Ti$_{2}$MoAl$_{3}$, (100)-cut slab, about 8 Å thick (on the ordered crystal's own axes) / DFT (r2SCAN) / vacuum work function: 4.19 eV
Ti$_{2}$NiZn$_{5}$ (I4/mmm), (100) surface, 3.8 Å film / hybrid DFT (HSE06) / calculated bandgap: 0.00 eV
RbKBrI (P4/mmm) / DFT (r2SCAN) / calculated widest gap in the density of states around E$_{F}$: 4.674 eV / calculated E$_{LUMO}$ − E$_{HOMO}$: 4.674 eV
In$_{7}$As$_{4}$Sb$_{3}$ (R3) / DFT (r2SCAN) / heat of formation: -0.32 eV/atom
Mg6Pd2Cu (P-3m1), (11-20) surface, 4.6 Å film / optB88-vdW / vacuum work function: 3.53 eV
Ba$_{4}$SrAu$_{2}$O$_{8}$ (I4/mmm), lanthanum substitutional on barium, 1 in 12 / DFT (r2SCAN) / lattice constant a: 8.566 Å / c-axis length: 6.939 Å / average bond length at the dopant site (8 nearest neighbors): 2.602 Å / change in average atomic volume: -0.418 %
ScGe$_{2}$TaO$_{8}$ (I$\bar{4}$), molybdenum substitutional on tantalum, 1 in 4 / hybrid DFT (HSE06) / lattice constant a: 4.789 Å / c-axis length: 10.35 Å / average bond length at the dopant site (8 nearest neighbors): 2.090 Å / change in average atomic volume: -0.540 %
Rh$_{4}$InSn$_{6}$ (I$\bar{4}$2m) / DFT (r2SCAN) / V/N: 21.1 Å³ per atom
ScSiTe$_{3}$ (P$\bar{3}$1m), free-standing 2D crystal, 2 layers / DFT (LDA) / ionization potential: 5.54 eV
PdAu2Zn2 (R-3m) / OFR2 / D(E) averaged from about 0.4 eV below to about 0.4 eV above E$_{F}$: 0.244 states/eV per atom
LaPtNiAl (R3m) / DFT (r2SCAN) / lattice constant a: 4.261 Å / c-axis length: 15.15 Å
Au5In (R32), Pb substituting for In, 1 in 4 / hybrid DFT (HSE06) (remark: doubtful) / D(E) averaged from about 0.4 eV below to about 0.4 eV above E$_{F}$: 0.263 states/eV per atom
CaIn$_{2}$TeS$_{3}$ (C2) / GAM (remark: doubtful: it includes the strain energy of another functional's geometry) / heat of formation: -0.63 eV/atom
ScZr4In (Cmmm) / DFT (PBEsol) (remark: without LO-TO splitting) / maximum zone-center phonon frequency (no LO-TO splitting): 198 cm^-1
MgCd2Hg2Te5 (Cm), Au substituting for Cd (site 2 of 2), 1 in 6 / hybrid DFT (HSE06) / calculated widest gap in the density of states around E$_{F}$: 0.912 eV / calculated E$_{LUMO}$ − E$_{HOMO}$: 0.000 eV
BaCaRu$_{2}$O$_{6}$ (Pmn2$_{1}$) / DFT (r2SCAN) (remark: doubtful: a missing or small moment may come from starting with too little spin, or none) / D(E) averaged from about 0.4 eV below to about 0.4 eV above E$_{F}$: 0.802 states/eV per atom
BaCa$_{2}$PSb (P4mm) / SevenNet-l3i5 (machine-learned potential) / elastic stiffness c44: 5.28 GPa / Poisson's ratio from the Hill-averaged bulk and shear moduli: 0.324 / v$_{L}$ (polycrystal): 3.218 km/s / speed of sound (shear waves, polycrystal): 1.641 km/s / Debye temperature from elastic constants: 160.8 K
MoAlN2 (P3m1) / DFT (PBEsol) / Debye temperature from elastic constants: 557.8 K
SrPdP (P213), (001) surface, 12.7 Å film / DFT (PBEsol) / D(E) averaged from about 0.2 eV below to about 0.2 eV above E$_{F}$: 0.405 states/eV per atom
MnFePdNi (P3m1) / DFT (r2SCAN) (remark: doubtful) / V/N: 13.1 Å³ per atom
MgScRhPd, (110)-cut slab, about 11 Å thick, with Ag for the outermost Mg / DFT (PBEsol) / average nearest-neighbor distance: 2.665 Å / geometric thickness (center to center of the outermost atoms): 9.225 Å / d$_{NN}$ between a substituted site and the rest of the film: 2.772 Å
beta-Si$_{3}$N$_{4}$, selenium substitutional on silicon, 1 in 12 / hybrid DFT (HSE06) / calculated widest gap in the density of states around E$_{F}$: 2.395 eV / calculated E$_{LUMO}$ − E$_{HOMO}$: 2.395 eV; vs measured: undoped Si3N4 (amorphous): band gap 5.0 eV (stoichiometric)
BaYPt$_{2}$P$_{2}$ (P$\bar{3}$m1), neutral missing barium atom, 24-atom cell / hybrid DFT (HSE06) / D(E) averaged from about 0.4 eV below to about 0.4 eV above E$_{F}$: 0.360 states/eV per atom
Y$_{5}$S$_{6}$ (C2/m) / DFT (r2SCAN) / D(E) averaged from about 0.4 eV below to about 0.4 eV above E$_{F}$: 0.346 states/eV per atom